Ta, (001) film, about 10 Å thick, with Au for the outermost Ta; GGA-PBEsol; WF: 5.07 eV
PtNiSi2 in Pmn21; GGA-PBE; cell parameter a: 3.514 Å; b-axis length: 5.405 Å; lattice constant c: 5.848 Å; mass per unit volume: 9.267 g/cm^3; average distance from each atom to its closest neighbor: 2.366 Å; shortest nearest-neighbor distance: 2.361 Å
rhombohedral AlInO3 in R3m, no. 160; PBE+D3; calculated widest gap in the density of states around E_F: 1.982 eV; calculated HOMO-LUMO energy gap ΔE_HL: 1.982 eV
B2 AlRu(110), 4.2 Å film; BLYP (remark: doubtful: it includes the strain energy of another functional's geometry); surface energy γ: 1.62 J/m^2
scheelite-type O4PbW(001), 11.9 Å film; LDA; valence band maximum below the vacuum level: 7.37 eV
tetragonal ordered Cd0.5Zn0.5O in P-4m2, no. 115; GGA-PBE; atomic volume: 14.4 Å3/atom
Mo2WO9 in Cmmm; GGA-PBEsol; calculated energy gap: 0.00 eV
orthorhombic ordered Cd0.2Hg0.4Zn0.4Te in Imm2, no. 44; Stillinger-Weber (force field); atomic volume: 31.5 Å3/atom
orthorhombic B2CoFe(010) in Pmc21, no. 26, 7.9 Å film; GGA-PBE; net magnetization: 0.51 Bohr magnetons per atom
monoclinic ordered Al0.5In0.25Ga0.25N in Pm, no. 6; GGA-PBE; atomic volume: 12.2 Å3/atom
rhombohedral ordered In0.5Al0.5As0.5Sb0.5(11-20) in R3m, no. 160, 8.8 Å film; GGA-PBE; surface energy γ: 0.48 J/m^2
ClZr, S substitutional on Cl in a sheet, 12.5% S; GGA-PBEsol; D(E) averaged from about 0.4 eV below to about 0.4 eV above E_F: 0.233 states/eV per atom